At the DFT (PBEsol) level, Al2BAs3 (Imm2, orthorhombic) (ε_biax = -0.5% in the (100) plane) shows a longest distance from Al to its first shell of neighbours of 2.451 Å and a strain normal to the (100) plane of 0.272 %.

At the r2SCAN meta-GGA level, Al4SrO7 (C2/c, monoclinic) (under uniaxial strain of +1% in the [010] direction) shows a longest distance from Al to its first shell of neighbours of 1.810 Å and a mean transverse strain of -0.249 %.

According to r2SCAN meta-GGA, AlV5 (Cmmm, orthorhombic) has a longest distance from Al to its first shell of neighbours of 3.048 Å.

According to r2SCAN meta-GGA, AlAuS2 (C2/c, monoclinic) (ε_biax = +1.5% in the (001) plane) has a longest distance from Al to its first shell of neighbours of 2.526 Å and a strain normal to the (001) plane of -1.495 %.

At the r2SCAN meta-GGA level, InAlB2N4 (Pm) (-2.25% uniaxial strain along [001]) shows a longest distance from Al to its first shell of neighbours of 1.949 Å and a mean transverse strain of 0.566 %.

According to r2SCAN meta-GGA, Al3GaN3P (Amm2, orthorhombic) has a longest distance from Al to its first shell of neighbours of 2.026 Å.

At the r2SCAN meta-GGA level, AlAg4 (Immm, orthorhombic) (P = 5 GPa) shows a longest distance from Al to its first shell of neighbours of 2.878 Å and a change in volume of -4.079 %.

At the r2SCAN meta-GGA level, InAl2PAs2 (Imm2) (at 0.5 GPa) shows a longest distance from Al to its first shell of neighbours of 2.459 Å and a change in volume of -0.662 %.

At the r2SCAN meta-GGA level, Al2PSb (Pmc21, orthorhombic) (ε_biax = +1% in the (001) plane) shows a longest distance from Al to its first shell of neighbours of 2.683 Å and a strain normal to the (001) plane of -0.431 %.

At the HSE06 hybrid DFT level, AlSc2N3 (Immm, orthorhombic) shows a longest distance from Al to its first shell of neighbours of 2.216 Å.

According to r2SCAN meta-GGA, AlAgTe2 (Pmn21, orthorhombic) (ε_biax = -0.8% in the (100) plane) has a longest distance from Al to its first shell of neighbours of 2.739 Å and a strain normal to the (100) plane of 0.787 %.

At the r2SCAN meta-GGA level, InAl2P3 (Imm2) (at 1 GPa) shows a longest distance from Al to its first shell of neighbours of 2.375 Å and a change in volume of -1.164 %.

According to r2SCAN meta-GGA, NaAlSe2 (C2) (-1.2% uniaxial strain along [010]) has a longest distance from Al to its first shell of neighbours of 2.405 Å and a mean transverse strain of 0.187 %.

At the r2SCAN meta-GGA level, Al2GaAs3 (Imm2, orthorhombic) (P = 4 GPa) shows a longest distance from Al to its first shell of neighbours of 2.418 Å and a change in volume of -4.695 %.

According to HSE06 hybrid DFT, Al2GaScN4 (Cmmm, orthorhombic) (under uniaxial strain of +1.5% in the [100] direction) has a longest distance from Al to its first shell of neighbours of 2.127 Å and a mean transverse strain of -0.308 %.

According to r2SCAN meta-GGA, ZrGa2-type Al2Ti has a longest distance from Al to its first shell of neighbours of 2.884 Å.

According to r²SCAN+D3(BJ), AlGa2Te3 (C2/m, monoclinic) (under uniaxial strain of +1.2% in the [010] direction) has a longest distance from Al to its first shell of neighbours of 2.658 Å and a mean transverse strain of -0.364 %.

At the r2SCAN meta-GGA level, AlGa3PAs3 (Pmm2, orthorhombic) (ε_biax = +1.5% in the (001) plane) shows a longest distance from Al to its first shell of neighbours of 2.462 Å and a strain normal to the (001) plane of -1.342 %.

At the r2SCAN meta-GGA level, AlIn3P3As (Amm2, orthorhombic) (ε_biax = -2.4% in the (010) plane) shows a longest distance from Al to its first shell of neighbours of 2.450 Å and a strain normal to the (010) plane of 1.761 %.

According to r2SCAN meta-GGA, AlIn4N5 (Imm2, orthorhombic) (under uniaxial strain of +2.4% in the [010] direction) has a longest distance from Al to its first shell of neighbours of 1.976 Å and a mean transverse strain of -0.795 %.

At the r2SCAN meta-GGA level, AlPt2Sc3 (Immm, orthorhombic) (ε_biax = -3% in the (001) plane) shows a longest distance from Al to its first shell of neighbours of 3.165 Å and a strain normal to the (001) plane of 2.858 %.

According to r2SCAN meta-GGA, AlB2N3 (Imm2, orthorhombic) (under uniaxial strain of -1% in the [010] direction) has a longest distance from Al to its first shell of neighbours of 1.857 Å and a mean transverse strain of 0.200 %.

According to HSE06 hybrid DFT, Al4InP3As2 (Imm2, orthorhombic) (ε_biax = -1.2% in the (001) plane) has a longest distance from Al to its first shell of neighbours of 2.452 Å and a strain normal to the (001) plane of 1.175 %.

According to HSE06 hybrid DFT, Al3GaAs3Sb (Cm, monoclinic) (ε_biax = -1% in the (100) plane) has a longest distance from Al to its first shell of neighbours of 2.642 Å and a strain normal to the (100) plane of 0.493 %.